First-principles data

Within r²SCAN, BPt$_{6}$Sc$_{2}$ (space group R-3m) is found to have a states at Fermi level with spin-orbit coupling of 0.35 per eV per atom and a cohesive energy with spin-orbit coupling of 5.99 eV/atom.
Within r2SCAN+rVV10, C$_{12}$H$_{9}$Cl$_{4}$NO$_{2}$ (space group P-1) is found to have an electrons per atom (filled shells, C 2p) of 2.6, a band centre from the valence band top (filled shells, C 2p) of -4.89 eV, an electrons per atom (filled shells, H 1s) of 0.7, a band centre from the valence band top (filled shells, H 1s) of -4.37 eV, an electrons per atom (filled shells, O 2p) of 4.6 and a band centre from the valence band top (filled shells, O 2p) of -3.16 eV.
Within r2SCAN + SOC, K3LaGe2O7 (space group P63/mmc) is found to have a valence spin splitting of 0.00 meV, a valence spin splitting coefficient α of 0.00 eV Å, a conduction spin splitting of 0.00 meV and a conduction spin splitting coefficient α of 0.00 eV Å.
Ca$_{3}$Si (space group Pnma) was studied in r²SCAN, where its permittivity at 633 nm (ε1) equals -0.04 and its permittivity at 633 nm (ε2) equals 20.
AlMn$_{2}$Pd$_{4}$Sn (space group R-3m) was studied in r²SCAN, where its formation energy equals -0.62 eV/atom.
IrPt3 (space group P4/nmm) was studied in r²SCAN, where its plasma frequency equals 6.75 eV, its rms Fermi velocity equals 4.26 ×10⁵ m/s, its resistivity times mean free path equals 5.23 ×10⁻¹⁶ Ω m², its lowest plasma frequency equals 5.80 eV, its highest plasma frequency equals 7.18 eV and its resistivity times mean free path along best axis equals 4.59 ×10⁻¹⁶ Ω m².
Within r2SCAN + SOC, Mg$_{2}$OSe (space group Pmmn) is found to have a valence spin splitting of 0.00 meV, a valence spin splitting coefficient α of 0.00 eV Å, a conduction spin splitting of 0.00 meV and a conduction spin splitting coefficient α of 0.00 eV Å.
Within r²SCAN, Ti$_{2}$V$_{2}$Zn (space group I4/mmm) is found to have an electrons per atom (filled shells, Ti 3d) of 3.0, a band centre from the Fermi level (filled shells, Ti 3d) of -1.40 eV, an electrons per atom (filled shells, V 3d) of 4.0, a band centre from the Fermi level (filled shells, V 3d) of -1.53 eV, an electrons per atom (filled shells, Zn 3d) of 9.9 and a band centre from the Fermi level (filled shells, Zn 3d) of -7.19 eV.
Within r²SCAN, CdCsPbRb (space group P2$_{1}$/m) is found to have an elastic constant (C46) of 2.6 GPa.
Fe$_{2}$O$_{12}$P$_{3}$ (space group R-3c) was studied in r2SCAN+U, where its mean Bader basin volume (Fe) equals 7.3 Å³, its mean Bader basin volume (P) equals 2.8 Å³ and its mean Bader basin volume (O) equals 16.6 Å³.
Within r²SCAN, ordered PdSn$_{0.25}$Ge$_{0.75}$ (space group Pm) is found to have an interband ε2 (3 eV) of 13 and an interband ε2 (5 eV) of 8.7.
Cu$_{3}$Dy$_{3}$Sb$_{4}$ (space group I-43d) was studied in r²SCAN, where its mean Bader basin volume (Dy) equals 17.1 Å³, its mean Bader basin volume (Cu) equals 15.8 Å³ and its mean Bader basin volume (Sb) equals 29.5 Å³.
Within r²SCAN, CeRhIrGe2 (space group P4/nmm) is found to have a resistivity times mean free path along worst axis of 58.9 ×10⁻¹⁶ Ω m².
Within r²SCAN, GaY$_{5}$Zn$_{2}$ (space group I4/mcm) is found to have an electrons per atom (filled shells, Ga 4p) of 2.8 and a band centre from the Fermi level (filled shells, Ga 4p) of -1.51 eV.
HfIrSn (space group P-62m) was studied in r²SCAN, where its calculated band gap equals 0.00 eV.
Within r2SCAN+rVV10, Cs$_{2}$S$_{3}$SeY$_{2}$ (space group P3m1) is found to have a formation energy of -2.14 eV/atom.